Computed values

1. La2MnRh3Sb4 (C222), Co substituting for Rh (5-fold site), 1 in 9: SevenNet-l3i5 (machine-learned potential) substitutional energy 0.60 eV